{"compound": "KAsSeO6", "space_group": "P312", "system": "(11-20) surface, 4.8 Å film", "method": "DFT-PBEsol", "ionization energy [eV]": 6.76}
{"compound": "CoF6KRb", "space_group": "F-43m", "method": "TM", "remark": "doubtful", "formation energy [eV/atom]": -2.40}